Computed values

formula & space group & theory & static relative permittivity \\
\hline
VAlInF6 & P312, no. 149 & r²SCAN+U and HSE06 & 11 \\
LiCsCl2 & C2/c, no. 15 & r²SCAN and r²SCAN+rVV10 & 6 \\
MoGd2O6 & C2/c, no. 15 & PBEsol+U & 20 \\
Ca2GeS4 & Pnma & r²SCAN and r²SCAN+rVV10 & 8 \\
MoWS4 & Amm2, no. 38 & r²SCAN and r²SCAN+rVV10 & 11 \\
Ag3YSe3 & R-3, no. 148 & DFT-r2SCAN & 17 \\
Zr2(PO4)2(SO4) & Cc & DFT-r2SCAN & 8 \\
GaNd3O6 & Cmc21, no. 36 & DFT-r2SCAN & 14 \\